formula; space group; functional; remark; E_form [eV atom⁻¹]
MgZr2C; P6_3/mmc, No. 194; MACE-MPA-0 (machine-learned potential); -; -0.49
Cs2IrClBr5; I4mm, No. 107; DFT-PBEsol; -; -1.17
InVO4 (indium vanadate); Cmcm, No. 63; SCAN; doubtful: it includes the strain energy of another functional's geometry; -2.28
Nb2SbAu9; P-3m1, No. 164; TM; doubtful: it includes the strain energy of another functional's geometry; 0.16
CdWS4; I4_1/a, No. 88; DFT (LDA); doubtful: it relaxed to a cell whose proportions differ from the given one's by over 8%; -0.42
LaCuZnGa2; I-4m2, No. 119; DFT (r2SCAN); -; -0.54
Al4SbP3; P21; MS1; -; -0.41
Ta2WMoP4; Pmm2, No. 25; TM; -; -0.79
Zr6GaZn; P-6m2, No. 187; hybrid DFT (HSE06); doubtful: it includes the strain energy of another functional's geometry; -0.19
Rb2Ra2O3; C2/m, No. 12; vdW-DF2; -; -2.06
PbNb2O6; C2/m; SCAN; doubtful: it includes the strain energy of another functional's geometry; -2.50
YAt3; Cmcm, No. 63; r²SCAN+rVV10; doubtful: it includes the strain energy of another functional's geometry; -1.59
In2NbVO8; P2, No. 3; DFT (LDA); -; -2.45
LuTaN2O; Ima2, No. 46; SevenNet-0 (machine-learned potential); -; -1.97
Pb5SnTe6; C2/m, No. 12; r²SCAN+rVV10; -; -0.46
La3ZnIn2; P4/mmm; hybrid DFT (HSE06); -; -0.54